Simulation summary

Co(iPr-dad)2 adsorbed on Co/Si-terminated CoSi(100) precovered with 2.6 CH3 per nm², 1.56 nm² cell, iPr-dad: 1,4-diisopropyl-1,4-diazabutadiene | rev-vdW-DF2 (remark: the program warned about an electronic state) | shortest C–Co bond length between adsorbate and surface 2.16 Å | longest C–C bond in the adsorbed species 1.54 Å | d_max(Co-N) within the adsorbate 1.88 Å | d_max(C-N) within the adsorbate 1.47 Å